DFT results

K2NbOF5 (I4); r2SCAN shifted to the HSE06 gap; onset of direct absorption at 1 per μm: 6.80 eV; calculated onset above band gap: 0.18 eV; onset of direct absorption at 10 per μm: 7.50 eV; direct absorption at 589 nm: 0.00 per μm; efficiency of an ideal solar cell 0.5 μm thick by direct absorption: 0.0 %
Sr2HoCu2GaO7 (Ima2); r2SCAN shifted to the HSE06 gap (remark: 4f levels left out); onset of direct absorption at 1 per μm: 3.53 eV; calculated onset above band gap: 0.73 eV; onset of direct absorption at 10 per μm: 3.57 eV; direct absorption at 589 nm: 0.00 per μm; efficiency of an ideal solar cell 0.5 μm thick by direct absorption: 0.9 %
AgKTeCl6 (P312, No. 149); r2SCAN shifted to the HSE06 gap+SOC; onset of direct absorption at 1 per μm: 3.35 eV; calculated onset above band gap: 0.09 eV; onset of direct absorption at 10 per μm: 3.83 eV; direct absorption at 589 nm: 0.00 per μm; efficiency of an ideal solar cell 0.5 μm thick by direct absorption: 2.0 %
Sr2BaSi3O9 (P-1, No. 2); r2SCAN shifted to the HSE06 gap; onset of direct absorption at 1 per μm: 7.08 eV; calculated onset above band gap: 0.82 eV; onset of direct absorption at 10 per μm: 7.83 eV; direct absorption at 589 nm: 0.00 per μm; efficiency of an ideal solar cell 0.5 μm thick by direct absorption: 0.0 %
AgTlCsCl3 (P21/m, No. 11); r2SCAN+rVV10 shifted to the HSE06 gap; onset of direct absorption at 1 per μm: 4.24 eV; calculated onset above band gap: 0.15 eV; onset of direct absorption at 10 per μm: 5.04 eV; direct absorption at 589 nm: 0.00 per μm; efficiency of an ideal solar cell 0.5 μm thick by direct absorption: 0.0 %
Cu3Al2Se6O18 (P21/c, No. 14); r2SCAN shifted to the HSE06 gap; onset of direct absorption at 1 per μm: 3.18 eV; calculated onset above band gap: 0.02 eV; onset of direct absorption at 10 per μm: 3.24 eV; direct absorption at 589 nm: 0.00 per μm; efficiency of an ideal solar cell 0.5 μm thick by direct absorption: 2.5 %
C16H15N5O (P-1, No. 2); r2SCAN+rVV10 shifted to the HSE06 gap; onset of direct absorption at 1 per μm: 3.72 eV; calculated onset above band gap: 0.10 eV; onset of direct absorption at 10 per μm: 4.68 eV; direct absorption at 589 nm: 0.00 per μm; efficiency of an ideal solar cell 0.5 μm thick by direct absorption: 0.4 %
ordered Mg0.25Zn0.75WO4 (P2, No. 3); r2SCAN shifted to the HSE06 gap; onset of direct absorption at 1 per μm: 4.63 eV; calculated onset above band gap: 0.14 eV; onset of direct absorption at 10 per μm: 4.99 eV; direct absorption at 589 nm: 0.00 per μm; efficiency of an ideal solar cell 0.5 μm thick by direct absorption: 0.0 %
Ga2GeO4F2 (Pnma, No. 62); r2SCAN shifted to the HSE06 gap; onset of direct absorption at 1 per μm: 5.63 eV; calculated onset above band gap: 0.55 eV; onset of direct absorption at 10 per μm: 6.39 eV; direct absorption at 589 nm: 0.00 per μm; efficiency of an ideal solar cell 0.5 μm thick by direct absorption: 0.0 %
Rb3NdTb2Se6 (C2/m); r2SCAN+rVV10 shifted to the HSE06 gap (remark: 4f levels left out); onset of direct absorption at 1 per μm: 3.35 eV; calculated onset above band gap: 0.68 eV; onset of direct absorption at 10 per μm: 3.46 eV; direct absorption at 589 nm: 0.00 per μm; efficiency of an ideal solar cell 0.5 μm thick by direct absorption: 1.6 %
Rb2NaGaCl6 (P-3m1); r2SCAN+rVV10 shifted to the HSE06 gap; onset of direct absorption at 1 per μm: 5.07 eV; calculated onset above band gap: 0.33 eV; onset of direct absorption at 10 per μm: 5.68 eV; direct absorption at 589 nm: 0.00 per μm; efficiency of an ideal solar cell 0.5 μm thick by direct absorption: 0.0 %
V2Bi4O11 (P-1, No. 2); r2SCAN shifted to the HSE06 gap; onset of direct absorption at 1 per μm: 3.35 eV; calculated onset above band gap: 0.05 eV; onset of direct absorption at 10 per μm: 3.79 eV; direct absorption at 589 nm: 0.00 per μm; efficiency of an ideal solar cell 0.5 μm thick by direct absorption: 1.9 %
Sr2Mn2OSe2F2 (I4/mmm); r2SCAN shifted to the HSE06 gap; onset of direct absorption at 1 per μm: 3.26 eV; calculated onset above band gap: 0.51 eV; onset of direct absorption at 10 per μm: 3.56 eV; direct absorption at 589 nm: 0.00 per μm; efficiency of an ideal solar cell 0.5 μm thick by direct absorption: 2.1 %
C13H17BO3 (P-1, No. 2); r2SCAN+rVV10 shifted to the HSE06 gap; onset of direct absorption at 1 per μm: 4.23 eV; calculated onset above band gap: 0.02 eV; onset of direct absorption at 10 per μm: 4.83 eV; direct absorption at 589 nm: 0.00 per μm; efficiency of an ideal solar cell 0.5 μm thick by direct absorption: 0.0 %
CuSrSF (P4/nmm, No. 129); r2SCAN shifted to the HSE06 gap; onset of direct absorption at 1 per μm: 2.93 eV; calculated onset above band gap: 0.05 eV; onset of direct absorption at 10 per μm: 3.89 eV; direct absorption at 589 nm: 0.00 per μm; efficiency of an ideal solar cell 0.5 μm thick by direct absorption: 5.1 %
SbO5P (Fddd, No. 70); r2SCAN shifted to the HSE06 gap; onset of direct absorption at 1 per μm: 4.93 eV; calculated onset above band gap: 0.46 eV; onset of direct absorption at 10 per μm: 5.83 eV; direct absorption at 589 nm: 0.00 per μm; efficiency of an ideal solar cell 0.5 μm thick by direct absorption: 0.0 %